First-principles data

Calculations on cubic GaSb(110) grown on tetragonal CdZnTe2(100) [zincblende (110)], coincidence cell 2 with r2SCAN+rVV10 yield an ideal work of separation of 1.00 J/m², a smallest atom-to-atom distance between the two slabs of 2.62 Å and a potential step due to the interface dipole of -0.02 eV.
Calculations on largely disordered Sr3Pt on amorphous HfO2 with 2 O/nm² between them with r2SCAN meta-GGA (remark: a learned potential made the glass) yield a work function of the metal surface exposed by separating the interface of 2.890 eV and a W_sep (unrelaxed) of 2.969 J/m².
With r2SCAN+rVV10, we obtain for hexagonal TaSi2(0001) grown on cubic FeNi3(111) a work of separation W_sep of 4.74 J/m², a shortest nearest-neighbour distance across the interface of 2.28 Å and a Φ(TaSi2) − Φ(FeNi3) of -0.80 eV.
With r2SCAN with HSE06 band edges, we obtain for WNi4 on a 3C-SiC(001) substrate (remark: this method failed its lab check) an electron Schottky barrier of 0.60 eV and a hole Schottky barrier of 1.62 eV.